1. bismuth antimonate in P-4m2, at p = 15 GPa: PW91 theoretical electronic band gap 0.00 eV
2. cubic PbZrO3 in Pm-3m: TPSS theoretical electronic band gap 2.38 eV
3. RuZrSr2O6 in I4/m, (001) in-plane biaxial strain of +3.6%: DFT (PBEsol) theoretical electronic band gap 0.00 eV
4. CuAuRb6O2 in P-6m2, (0001) in-plane biaxial strain of +2.4%: DFT (PBEsol) theoretical electronic band gap 0.98 eV